First-principles data

We ran AFQMC on cohesion (against r2SCAN) on CaBe$_{2}$(BO$_{3}$)$_{2}$ (space group #2) and found that its cohesive energy correction ΔE$_{coh}$ from AFQMC is -0.10 eV/atom.

We ran r2SCAN+U+rVV10 on RbMoCl3 (space group C2/c) and found that its mass density is 3.32 g/cm³ and its ΔE vs. competing phases is 128 meV atom⁻¹.